First-principles data

| compound | system | functional | remark | average rate of phonon scattering by defects at 3 THz [ns⁻¹] | average rate of phonon scattering by defects at 4 THz [ns⁻¹] | average rate of phonon scattering by defects at 6 THz [ns⁻¹] | average rate of phonon scattering by defects at 8 THz [ns⁻¹] | average rate of phonon scattering by defects at 12 THz [ns⁻¹] | average rate of phonon scattering by defects at 16 THz [ns⁻¹] |
|---|---|---|---|---|---|---|---|---|---|
| c-BN | As(i), 1×10²⁰ cm⁻³ of defects in the +3 charge state, neglecting phonon-carrier scattering | PBEsol (partly with r2SCAN force constants) + T-matrix and Boltzmann transport | the same calculation in r2SCAN missed its lab check on dopants that give free carriers; the defect's scattering is probably a little low | 2.5 | 9.8 | 120 | 710 | 350 | 200 |